r²SCAN with HSE06 band edges gives F on O's site in TbBi2O4Br (P4/mmm) (in the growth that favours it most) a formation energy ΔEf with the Fermi level at the center of the bandgap of -0.51 eV.
r²SCAN with HSE06 band edges gives a substitutional Sb impurity at the Ge site (SbGe) in kyanite-type Al2GeO5 (Wyckoff position 2i (0.21, 0.7, 0.07), at the chemical potential limit that most favours the defect) a formation energy ΔEf with the Fermi level at the center of the bandgap of 1.68 eV.
r²SCAN with HSE06 band edges predicts that Cl on O's site in BaGe2O5 (Cmce) (site 8e at 0.25 0.25 0.25, in the growth that favours it most) has a formation energy ΔEf with the Fermi level at the center of the bandgap of 1.44 eV.
r²SCAN+rVV10 with HSE06 band edges predicts that Mn on Cu's site in CuTiPSe5 (P-1) (site 2i at 0.45 0.73 0.86, in the growth that favours it most) (remark: further charges may be stable) has a formation energy ΔEf with the Fermi level at the center of the bandgap of 1.22 eV.
r²SCAN with HSE06 band edges predicts that a substitutional Mg impurity at the In site (MgIn) in ScInB2O6 (R-3, rhombohedral) (growth conditions most conducive to defect formation) (remark: further charges may be stable) has a formation energy ΔEf with the Fermi level at the center of the bandgap of -0.08 eV.
r²SCAN with HSE06 band edges gives a substitutional As impurity at the Si site (AsSi) in La2SiO5 (P21/c, monoclinic) (growth conditions most conducive to defect formation) a formation energy ΔEf with the Fermi level at the center of the bandgap of 0.53 eV.
r²SCAN+rVV10 with HSE06 band edges gives a substitutional Gd impurity at the Sb site (GdSb) in Sb2Se3 (C2/m, monoclinic) (Wyckoff position 4i (0.3, 0, 0.86), at the chemical potential limit that most favours the defect) a formation energy ΔEf with the Fermi level at the center of the bandgap of 0.04 eV.
r²SCAN with HSE06 band edges gives a Ti self-interstitial (Ti_i) in Ti2Ba3O7 (Fmm2, orthorhombic) (growth conditions most conducive to defect formation) (remark: further charges may be stable) a formation energy ΔEf with the Fermi level at the center of the bandgap of -2.56 eV.
r²SCAN with HSE06 band edges gives Ho on Na's site in Na2Ba2UO2S4 (P-1) (in the growth that favours it most) (remark: further charges may be stable) a formation energy ΔEf with the Fermi level at the center of the bandgap of 0.24 eV.
r²SCAN with HSE06 band edges predicts that a substitutional Cl impurity at the O site (ClO) in W8Sn5O22 (P63/m, hexagonal) (2a position (0, 0, 0.25), optimal growth conditions for forming this defect) (remark: further charges may be stable) has a formation energy ΔEf with the Fermi level at the center of the bandgap of 0.71 eV.
r²SCAN with HSE06 band edges predicts that a substitutional Ti impurity at the Al site (TiAl) in grossular garnet Al2Ca3Si3O12 (growth conditions most conducive to defect formation) has a formation energy ΔEf with the Fermi level at the center of the bandgap of -0.40 eV.
r²SCAN with HSE06 band edges gives a substitutional O impurity at the N site (ON) in SnMgN2 (I-42d, tetragonal) (reservoirs: phases into which the host would decompose) a formation energy ΔEf with the Fermi level at the center of the bandgap of 0.69 eV.
r²SCAN with HSE06 band edges predicts that an In self-interstitial (In_i) in GaIn3P4 (P-43m, cubic) (growth conditions most conducive to defect formation) has a formation energy ΔEf with the Fermi level at the center of the bandgap of 2.49 eV.
r²SCAN with HSE06 band edges gives a substitutional Sb impurity at the Ge site (SbGe) in olivine Mg2GeO4 (growth conditions most conducive to defect formation) a formation energy ΔEf with the Fermi level at the center of the bandgap of 1.38 eV.
r²SCAN with HSE06 band edges predicts that W on Ta's site in Y3TaO7 (C2221) (in the growth that favours it most) (remark: further charges may be stable) has a formation energy ΔEf with the Fermi level at the center of the bandgap of -0.30 eV.
r²SCAN+rVV10 with HSE06 band edges predicts that a substitutional Gd impurity at the Cd site (GdCd) in CdCu2SiTe2Se2 (Fmm2, orthorhombic) (growth conditions most conducive to defect formation) has a formation energy ΔEf with the Fermi level at the center of the bandgap of 1.52 eV.
r²SCAN with HSE06 band edges predicts that S on N's site in Hf2ON2 (P1) (site 1a at 0.98 0.2 0.92, in the growth that favours it most) has a formation energy ΔEf with the Fermi level at the center of the bandgap of 1.73 eV.
r²SCAN with HSE06 band edges gives a substitutional Al impurity at the Zn site (AlZn) in Zn2MoO7Te (P21, monoclinic) (2a position (0.02, 0, 0.26), optimal growth conditions for forming this defect) a formation energy ΔEf with the Fermi level at the center of the bandgap of 0.19 eV.
r²SCAN with HSE06 band edges predicts that a Rb antisite on the Na site (RbNa) in Na2RbBO3 (Pmmn, orthorhombic) (growth conditions most conducive to defect formation) has a formation energy ΔEf with the Fermi level at the center of the bandgap of 0.81 eV.
r²SCAN with HSE06 band edges predicts that a substitutional W impurity at the Sb site (WSb) in LiSbF6 (R-3, rhombohedral) (growth conditions most conducive to defect formation) (remark: further charges may be stable) has a formation energy ΔEf with the Fermi level at the center of the bandgap of -1.12 eV.
r²SCAN+rVV10 with HSE06 band edges gives a substitutional Mn impurity at the Ho site (MnHo) in CdHoCsTe3 (Cmcm, orthorhombic) (growth conditions most conducive to defect formation) a formation energy ΔEf with the Fermi level at the center of the bandgap of 0.23 eV.
r²SCAN with HSE06 band edges gives a substitutional Mo impurity at the vanadium site (Mo_V) in brannerite-type V2CdO6 (growth conditions most conducive to defect formation) (remark: further charges may be stable) a formation energy ΔEf with the Fermi level at the center of the bandgap of -0.57 eV.
r²SCAN with HSE06 band edges predicts that a substitutional La impurity at the Ba site (LaBa) in Ba4Sb6O19 (I23, cubic) (growth conditions most conducive to defect formation) (remark: further charges may be stable) has a formation energy ΔEf with the Fermi level at the center of the bandgap of 0.03 eV.
r²SCAN with HSE06 band edges gives an In antisite on the Li site (InLi) in Mo3InLiO8 (P3m1, trigonal) (growth conditions most conducive to defect formation) (remark: further charges may be stable) a formation energy ΔEf with the Fermi level at the center of the bandgap of 1.32 eV.